DFT results

Bi₂MgTe₄ (space group R3̄m), neutral Te vacancy by r²SCAN => M_tot(with vacancy) − M_tot(pristine) 0.00 Bohr magnetons
ScAgIn₂ (space group P4/mmm), neutral In vacancy by r²SCAN => M_tot(with vacancy) − M_tot(pristine) 0.00 Bohr magnetons
Bi₂Si₃O₉ (space group P6₃/m), neutral O vacancy by r²SCAN0 => M_tot(with vacancy) − M_tot(pristine) 0.00 Bohr magnetons
double perovskite Sr₂CoReO₆, neutral O vacancy by r²SCAN => M_tot(with vacancy) − M_tot(pristine) 2.42 Bohr magnetons